crystal	symmetry	case	method	remark	result
diamond cubic Si	-	In–Al complex (In_Si–Al_Si), charge-state-specific ground-state geometry	DD-r2SCAN	-	relaxation volume (charge -1, Fermi level at the valence band top) 16.6 Å³; relaxation volume (charge -1, Fermi level at the conduction band bottom) 19.3 Å³; slope of the formation energy with tensile biaxial strain in the (001) plane (charge -1, Fermi level at the valence band top) -129 meV/%; slope of the formation energy with tensile strain under uniaxial stress along [110] (charge -1, Fermi level at the valence band top, minimum over orientations) -90 meV/%; slope of the formation energy with tensile strain under uniaxial stress along [110] (charge -1, Fermi level at the valence band top, maximum over orientations) -31 meV/%
Au	Fm-3m	Ar at a substitutional site	r2SCAN	-	relaxation volume (216-site supercell) 10.7 Å³; distance from the defect atom to the nearest Au atom 3.02 Å; Bader charge of the Ar defect atom -0.05 e
bcc W	-	Al at a substitutional site	RPBE	the same calculation in PBEsol missed its lab check	relaxation volume -1.3 Å³; slope of the formation energy with tensile biaxial strain in the (110) plane 28 meV/%; slope of the formation energy with tensile strain under uniaxial stress along [100] 11 meV/%
Nb	Im-3m	Mg at a substitutional site	PBEsol	this method missed its lab check	relaxation volume 1.7 Å³
ordered Hf0.5Zr0.5O2	Pc	Au atom occupying a Hf lattice site, ordered alloy, ground-state structure in each charge state	r2SCAN	not checked against measurements	relaxation volume (charge 0) 1.6 Å³
β-Ga2O3	C2/m	Cl atom occupying an O lattice site, charge-state-specific ground-state geometry	HSE06	not checked against measurements	relaxation volume (charge +1, Fermi level at the valence band top) 9.7 Å³; relaxation volume (charge +1, Fermi level at the conduction band bottom) 17.1 Å³; slope of the formation energy with tensile biaxial strain in the (001) plane (charge +1, Fermi level at the valence band top) -104 meV/%; slope of the formation energy with tensile strain under uniaxial stress along [100] (charge +1, Fermi level at the valence band top) -6 meV/%
zinc-blende GaP	F-43m	interstitial N, in the lowest form on its migration path	PBEsol	not checked against measurements	relaxation volume (charge 0) 10.5 Å³
low quartz (SiO2)	-	Hg atom occupying a Si lattice site, charge-state-specific ground-state geometry	r2SCAN	not checked against measurements	relaxation volume (charge -2, Fermi level at the valence band top) 23.1 Å³; relaxation volume (charge -2, Fermi level at the conduction band bottom) -6.7 Å³; slope of the formation energy with tensile biaxial strain in the (001) plane (charge -2, Fermi level at the valence band top) -107 meV/%; slope of the formation energy with tensile strain under uniaxial stress along [100] (charge -2, Fermi level at the valence band top, minimum over orientations) -72 meV/%; slope of the formation energy with tensile strain under uniaxial stress along [100] (charge -2, Fermi level at the valence band top, maximum over orientations) -3 meV/%